{"formula": "Al2SeTeZr2", "sg": "P4mm", "case": "(110) in-plane biaxial strain of +2%", "xc": "OFR2", "mean density of states in a window of roughly ±0.2 eV centred on E_F [states/eV per atom]": 0.678, "energy difference ΔE with respect to the unstrained lattice [meV per atom]": 4.244, "mean in-plane normal stress in the tension-positive convention [GPa]": 1.613}
{"formula": "BiFe2O", "sg": "I4_1/amd", "xc": "PBEsol", "mean density of states in a window of roughly ±0.2 eV centred on E_F [states/eV per atom]": 1.011, "maximum site-projected spin moment [Bohr magnetons]": 2.337}
{"formula": "Cu5Sn", "sg": "R32", "case": "[1-100], [0001] shear strain component = +1.5%", "xc": "optB88-vdW", "mean density of states in a window of roughly ±0.2 eV centred on E_F [states/eV per atom]": 0.278}
{"formula": "Ni2InCuSn4", "sg": "P-3m1", "xc": "AM05", "mean density of states in a window of roughly ±0.2 eV centred on E_F [states/eV per atom]": 0.428}